Crystal  Case  Method  Remark  Initial-state O 1s binding-energy shift (relative to its element's mean in the defect-free film) [eV]  Initial-state O 1s binding-energy shift (relative to the same atom without the defect) [eV]
InGaZnO4 in a low-density amorphous state at 4.75 g/cm³  O atom (of a hydroxyl; neighbours In at 2.18 Å (which has 5 O), In at 2.26 Å (5 O), In at 2.28 Å (5 O); H at 0.999 Å; 1.0 Å from the defect) at interstitial H (charge +1; as a hydroxyl; nearest metals In at 2.5 Å, In at 2.5 Å, Zn at 2.6 Å, In at 2.7 Å and In at 2.7 Å)  r2SCAN meta-GGA  not checked against measurements; a learned potential made the glass; without the cell's charged background, about 0.2 eV higher per unit of positive charge; with the core hole its sign may differ  1.20  1.62